DFT results

DFT (r2SCAN) run on KRb3Li4Te4 (P-1) finished: enthalpy of formation = -1.26 eV/atom
rSCAN run on AcFeO₆Br (P312) (remark: doubtful: it includes the strain energy of another functional's geometry) finished: enthalpy of formation = -1.36 eV/atom
AM05 run on Ni₇Pb (P6̄m2) (remark: doubtful: it includes the strain energy of another functional's geometry) finished: enthalpy of formation = 0.16 eV/atom
DFT (LDA) run on C₂H₆N₄Se₂ (P2₁/c) (remark: doubtful: it includes the strain energy of another functional's geometry) finished: enthalpy of formation = -0.18 eV/atom